{"compound": "tetragonal CuMnF4", "space_group": "I4_1md, no. 109", "method": "r2SCAN+U", "density [g/cm³]": 4.31, "E_compound − E_competing phases [meV/atom]": 19}